Calculated properties

Formula & Space group & Method & Result \\
\hline
Ag2CuAlO4 & P2/m & r²SCAN+U & Ag 4d orbital occupancy per atom 9.7; centroid of the occupied Ag 4d PDOS (E$_{VBM}$ = 0) -3.60 eV; Cu 3d orbital occupancy per atom 9.0; centroid of the occupied Cu 3d PDOS (E$_{VBM}$ = 0) -5.10 eV; Al 3p orbital occupancy per atom 0.6; centroid of the occupied Al 3p PDOS (E$_{VBM}$ = 0) -4.84 eV \\
Hf$_3$Au$_2$Al intermetallic & Fd$\bar{3}$m & r²SCAN & Hf 5d orbital occupancy per atom 3.1; E$_F$-referenced center of mass of the occupied Hf 5d partial DOS -2.14 eV; Au 5d orbital occupancy per atom 9.4; E$_F$-referenced center of mass of the occupied Au 5d partial DOS -5.91 eV; Al 3p orbital occupancy per atom 2.7; E$_F$-referenced center of mass of the occupied Al 3p partial DOS -3.65 eV \\
BaIr$_2$In$_3$ intermetallic & Cmcm & r²SCAN & In 5p orbital occupancy per atom 2.3; E$_F$-referenced center of mass of the occupied In 5p partial DOS -3.22 eV \\
rhombohedral Cs$_4$PbBr$_6$ & - & r²SCAN+rVV10 & Cs 5p orbital occupancy per atom 6.0; centroid of the occupied Cs 5p PDOS (E$_{VBM}$ = 0) -6.95 eV; Pb 6s orbital occupancy per atom 1.9; centroid of the occupied Pb 6s PDOS (E$_{VBM}$ = 0) -6.20 eV; Pb 6p orbital occupancy per atom 1.4; Br 4p orbital occupancy per atom 5.7 \\
Ba2Au2SbAs & P-6m2 & r²SCAN+rVV10 & Ba 5p orbital occupancy per atom 6.0; E$_F$-referenced center of mass of the occupied Ba 5p partial DOS -14.06 eV; Au 5d orbital occupancy per atom 9.7; E$_F$-referenced center of mass of the occupied Au 5d partial DOS -5.05 eV; Sb 5s orbital occupancy per atom 1.7; E$_F$-referenced center of mass of the occupied Sb 5s partial DOS -9.70 eV \\
lithium barium aluminum germanide (LiBa$_2$AlGe$_2$) & Ibam & r²SCAN & Ge 4p orbital occupancy per atom 3.9; E$_F$-referenced center of mass of the occupied Ge 4p partial DOS -1.91 eV \\
YVSbO6 & Cc & r²SCAN+U & Y 4d orbital occupancy per atom 1.0; centroid of the occupied Y 4d PDOS (E$_{VBM}$ = 0) -3.98 eV; V 3d orbital occupancy per atom 2.9; centroid of the occupied V 3d PDOS (E$_{VBM}$ = 0) -3.39 eV; Sb 5s orbital occupancy per atom 0.7; centroid of the occupied Sb 5s PDOS (E$_{VBM}$ = 0) -8.73 eV \\
rubidium sodium bismuth fluoride (RbNaBiF$_6$) & P$\bar{3}$1c & r²SCAN & Rb 4p orbital occupancy per atom 6.0; centroid of the occupied Rb 4p PDOS (E$_{VBM}$ = 0) -8.42 eV; Bi 6s orbital occupancy per atom 1.5; centroid of the occupied Bi 6s PDOS (E$_{VBM}$ = 0) -8.15 eV; Bi 6p orbital occupancy per atom 0.9; centroid of the occupied Bi 6p PDOS (E$_{VBM}$ = 0) -4.82 eV \\